BaInO2F in P4/mmm was studied in DFT-r2SCAN, where its formation enthalpy equals -2.65 eV atom⁻¹. Ba2 Se4 Zr1 in I4/mmm was studied in DFT-HSE06, where its computed energy band gap equals 0.90 eV. Ca3 Li4 N6 Si2 in C2/m was studied in DFT-r2SCAN, where its volumetric mass density equals 2.87 g/cm3, its signed distance to the hull of all other phases (positive above) equals -28 meV atom⁻¹ and its E_coh equals 4.53 eV atom⁻¹. Fe2 Ga1 Pd4 Sb1 in R3̄m was studied in DFT-r2SCAN, where its magnetic moment per atom equals 0.00 Bohr magnetons per atom.